DFT results

Within r²SCAN, the dilute C$_{\mathrm{Si}}$ defect in NiCoSi$_{4}$ in #123 is found to have a volume change of -3.8 Å³ per solute atom.